Simulation summary

According to PET-OMAD-S (machine-learned potential), a neutral Ti vacancy in TiNbSn4 [I4/mcm] (supercell size: 24 atoms, reference: pure elements) has an E_form of 1.65 eV.
At the PBEsol level, a neutral Al vacancy (site 3 of 9) in InAl9Sb10 [P1] (supercell size: 40 atoms, reference: pure elements) (remark: doubtful) shows an E_form of 2.36 eV.